DFT results

| crystal | space group | functional | remark | energy relative to the composition-weighted average of NiO and NiSe in their P42/mmc forms [meV per atom] |
|---|---|---|---|---|
| orthorhombic Ni<sub>2</sub>SeO | Fmmm, orthorhombic | r2SCAN | doubtful: the cell and its end members may not have kept one structure | 296.6 |